DFT results

tetragonal Al2CO (aluminium monoxycarbide) (space group I-42d, no. 122), (110)-oriented surface by r²SCAN+rVV10 → surface energy γ 2.2 J/m²